1. the gas-phase ion-pair formation e⁻ + ZrCl4(py) → ZrCl3(py)⁺ + Cl⁻ + e⁻, py: pyridine: r2SCAN-D4//ωB97X-D3(BJ) (remark: not checked against measurements) minimum energy thermochemically required for the reaction at 0 K 6.76 eV
2. the gas-phase dissociative electron attachment e⁻ + InMeBr2 → InMeBr⁻ + Br: B2GP-PLYP-D3(BJ)//ωB97X-D3(BJ) (remark: not checked against measurements) minimum energy thermochemically required for the reaction at 0 K 1.25 eV
3. gas-phase dissociative ionization e⁻ + GaCl(NEtMe) → Ga(NEtMe) + Cl⁺ + 2 e⁻: B2GP-PLYP-D3(BJ)//ωB97X-D3(BJ) (remark: not checked against measurements) minimum energy thermochemically required for the reaction at 0 K 15.35 eV
4. gas-phase dissociative ionization e⁻ + PH2(NHtBu) → PH2 + NHtBu⁺ (rearranged) + 2 e⁻: CCSD(T)//ωB97X-D3(BJ) (remark: not checked against measurements) minimum energy thermochemically required for the reaction at 0 K 8.08 eV
5. process e⁻ + C<sub>2</sub>H<sub>5</sub>Cl → CH<sub>2</sub>Cl⁻ + CH<sub>3</sub> (DEA, gas phase), parent molecule: chloroethane: B2GP-PLYP-D3(BJ)//ωB97X-D3(BJ) (remark: not checked against measurements) minimum energy thermochemically required for the reaction at 0 K 3.13 eV
6. ionizing collision of an electron with a free PtO(OH)<sub>2</sub> molecule producing Pt(OH)<sub>2</sub> + O⁺ + 2e: B2GP-PLYP-D3(BJ)//ωB97X-D3(BJ) (remark: not checked against measurements; a ground state's spin is unsure) minimum energy thermochemically required for the reaction at 0 K 17.11 eV
7. the gas-phase dissociative ionization e⁻ + CHFClBr → CHFBr + Cl⁺ + 2 e⁻: CCSD(T)//ωB97X-D3(BJ) minimum energy thermochemically required for the reaction at 0 K 16.32 eV
8. gas-phase ion-pair formation e⁻ + AlH3(SMe2) → AlH3⁻ + Me2S⁺ + e⁻: B2GP-PLYP-D3(BJ)//ωB97X-D3(BJ) (remark: not checked against measurements) minimum energy thermochemically required for the reaction at 0 K 9.14 eV
9. the gas-phase dissociative electron attachment e⁻ + RhFCl → RhCl⁻ + F: PBE0-D3(BJ)//ωB97X-D3(BJ) (remark: not checked against measurements) minimum energy thermochemically required for the reaction at 0 K 2.45 eV
10. gas-phase ion-pair dissociation e⁻ + WH<sub>6</sub> → WH<sub>5</sub>⁺ (rearranged) + H⁻ + e⁻: B2GP-PLYP-D3(BJ)//ωB97X-D3(BJ) (remark: not checked against measurements) minimum energy thermochemically required for the reaction at 0 K 10.71 eV
11. process e⁻ + NiPr → CH<sub>3</sub>CHN⁻ + CH<sub>3</sub> (DEA, gas phase), parent molecule: isopropylnitrene: ωB97M-V//ωB97X-D3(BJ) (remark: not checked against measurements) minimum energy thermochemically required for the reaction at 0 K 0.29 eV
12. gas-phase dissociative ionization e⁻ + V(O)Me3 → VMe3⁺ (rearranged) + O + 2 e⁻: r2SCAN-D4//ωB97X-D3(BJ) (remark: not checked against measurements) minimum energy thermochemically required for the reaction at 0 K 13.86 eV
13. gas-phase dissociative ionization e⁻ + CuCl(PMe3) → CuCl⁺ + PMe3 + 2 e⁻: B2GP-PLYP-D3(BJ)//ωB97X-D3(BJ) (remark: not checked against measurements) minimum energy thermochemically required for the reaction at 0 K 12.57 eV
14. neutral loss of SiH<sub>3</sub> on electron ionization of gaseous Rh(SiH<sub>3</sub>)(CO)<sub>4</sub> (products: Rh(CO)<sub>4</sub>⁺ + SiH<sub>3</sub> + 2 e⁻): B2GP-PLYP-D3(BJ)//ωB97X-D3(BJ) (remark: not checked against measurements) minimum energy thermochemically required for the reaction at 0 K 9.70 eV
15. O⁻ production by DEA to gas-phase SiOF(OH) with SiF(OH) as the neutral fragment: CCSD(T)//ωB97X-D3(BJ) (remark: not checked against measurements) minimum energy thermochemically required for the reaction at 0 K 4.09 eV
16. the gas-phase dissociative electron attachment e⁻ + CFBrI → CFBr + I⁻: PBE0-D3(BJ)//ωB97X-D3(BJ) (remark: not checked against measurements) minimum energy thermochemically required for the reaction at 0 K -1.41 eV